Calculated properties

HSE03 run on CoAu2In in Pmmm finished: computed band-gap energy = 0.0 eV
EAM (force field) run on NiAgPt5 in R3m finished: bulk modulus B_0 = 216 GPa
r²SCAN run on CuPTe3 in P42/mnm, -1.5% biaxial strain in the (001) plane finished: unit-cell parameter a = 5.575 angstrom, c-axis length = 17.64 angstrom, density ρ = 5.783 g/cc, average nearest-neighbour interatomic distance = 2.538 angstrom, shortest Te nearest-neighbour distance = 2.514 angstrom, maximum first-shell Te–neighbour separation r_max = 2.669 angstrom
r²SCAN run on Ga4AlP2As3 in Imm2, (010) plane strained biaxially by +2.4%, remaining dimensions unchanged finished: m_e* = 0.08 m_0
MACE-MPA-0 (machine-learned potential) run on TlRbLi2Te2 in P4mm finished: elastic constant C11 = 31.82 GPa, elastic constant C12 = 2.16 GPa, elastic constant C13 = 8.43 GPa, elastic constant C33 = 14.49 GPa, elastic constant C44 = 0.29 GPa
r²SCAN run on Sr2RuAgZn6 in C2/m finished: density ρ = 5.849 g/cc, average nearest-neighbour interatomic distance = 2.620 angstrom, unit-cell parameter a = 11.15 angstrom, unit-cell parameter b = 6.701 angstrom, c-axis length = 6.867 angstrom, β (conventional cell) = 120.8 deg
r²SCAN run on Lu4ZrAg5 in P4/mmm, +5.4% shear strain between [001] and [110] finished: average nearest-neighbour interatomic distance = 2.959 angstrom, shortest Zr nearest-neighbour distance = 2.914 angstrom, maximum first-shell Zr–neighbour separation r_max = 3.095 angstrom
DFT-LDA run on Fe2OsB3 in R32 finished: DOS within ~0.2 eV of E_F = 0.402 states/eV per atom
GGA-PBEsol run on V2Ta4C3N3 in P3m1, on the lattice of V2W4C3N3 finished: elastic constant C33 = 920.6 GPa, elastic constant C44 = 188.2 GPa, ν_VRH = 0.270, polycrystalline longitudinal sound velocity = 7.348 km s⁻¹, shear sound speed (polycrystalline) = 4.125 km s⁻¹, Debye temperature from elastic constants = 640.5 K
PET-OMAD-S (machine-learned potential) run on ZnInPTe in R3m finished: bulk modulus B_0 = 56 GPa
HSE run on Al3CoNi in P3m1 finished: computed band-gap energy = 0.0 eV
GW (G₀W₀@HSE06) run on silver bismuth ditelluride (AgBiTe2) in R3m finished: computed band-gap energy = 0.9 eV; vs experiment: AgBiTe2 (rocksalt (B1), Fm-3m): band gap 0.3 eV
GGA-PBEsol run on LiNbPt2 in P4/mmm (remark: doubtful) finished: c-axis length = 6.934 angstrom
PET-OMat-S (machine-learned potential) run on In4GaP2Sb3 in C2 finished: lowest q = 0 optical phonon frequency ν_opt (minus sign if imaginary) = 15.53 1/cm
HSE run on Mg3PN3 in P63/mmc, at 4.5 gigapascals finished: mean atomic volume = 12 Å³ per atom
r²SCAN run on GeSi10C5 in P3m1 finished: DOS within ~0.4 eV of E_F = 0.167 states/eV per atom
revTPSS run on Mn2Au3 in I4/mmm (remark: doubtful: it includes the strain energy of another functional's geometry) finished: enthalpy of formation = -0.1 eV/atom
GGA-PBEsol run on KUCuS3 in Cmcm, +1.5% uniaxial deformation along [001], cell otherwise fixed finished: net magnetic moment μ = 0.3 μB/atom
PET-OMat-S (machine-learned potential) run on LaNiPtSn2 in P4/nmm finished: enthalpy of formation = -0.7 eV/atom
rev-vdW-DF2 run on InAsSSe2 in P3m1 finished: enthalpy of formation = -0.3 eV/atom
rev-vdW-DF2 run on GeSn3S6Te2 in P3m1, +2.25% shear strain between [11-20] and [1-100] finished: strain energy = 0.642 meV atom⁻¹, shear stress τ = 0.423 GPa
PBEsol+DMFT run on HfTi2Zn3 in P4/mmm finished: computed band-gap energy = 0.0 eV
MACE-MPA-0 (machine-learned potential) run on Sr2RhCoN in P4/mmm finished: lowest q = 0 optical phonon frequency ν_opt (minus sign if imaginary) = 17.32 1/cm
GGA-PBEsol run on Al7P6Sb in Cm, at 1 gigapascals finished: computed minimum direct band gap = 0.428 eV
HSEsol run on Sn3PtS3Se5 in P3m1 finished: computed minimum direct band gap = 1.533 eV
HSE12s run on TaNb2W4Mo in R-3m finished: computed band-gap energy = 0.0 eV
GGA-PBEsol run on Fe6NiIrAl8 in I4/mmm finished: DOS within ~0.4 eV of E_F = 0.872 states/eV per atom, degree of spin polarisation around E_F = -47.35 %, maximum local spin moment = 0.788 Bohr magnetons, atomic orbital magnetic moment (most magnetic element) = 0.034 Bohr magnetons
HSE12s run on BaCeGe2 in Cmcm finished: net magnetic moment μ = 0.4 μB/atom
evGW0@r²SCAN run on Fe3AlInSi3 in P-1 finished: computed minimum direct band gap = 0.849 eV
HSE run on pyrochlore Lu2V2O7, at 6 gigapascals finished: net magnetic moment μ = 0.2 μB/atom; vs experiment: Lu2V2O7 (pyrochlore, Fd-3m) at ambient pressure: saturation moment per atom 0.169 μB (4.2 K)
HSE06+D3 run on Ga2TeS in P-3m1, -1.6% strain applied along the [1-100] axis finished: computed band-gap energy = 0.6 eV
HSE run on Ta2WB6 in R-3m, +2% strain applied along the [11-20] axis finished: computed band-gap energy = 0.0 eV